First-principles data

monoclinic BiSb in #11, -1% uniaxial strain parallel to [001] / PBE / theoretical band gap: 0.00 eV